Compound & System & Theory & Remark & Result \\
\hline
amorphous InGaZnO4 of low density (4.75 g/cm³) & O atom (bonded to 2 In and 2 Zn; 3.84 Å from the defect) at an O vacancy (charge 0; the missing O was bonded to 2 In, 1 Ga and 1 Zn; nearest metals Zn at 1.8 Å, Ga at 1.9 Å, In at 2.6 Å, In at 2.6 Å and Ga at 3.3 Å) & LAK on r2SCAN geometries & such values missed their lab check; a learned potential made the glass & ¹⁷O quadrupolar coupling constant C_Q 2.24 MHz \\
Cl replacing Si at the (103)[010] STGB in C11b WSi$_{2}$ & one solute atom per 1.00 nm² & DFT-r2SCAN & not checked against measurements & lowest segregation energy, referenced to a substitutional site in bulk WSi$_{2}$ (negative values favour segregation) -1.64 eV \\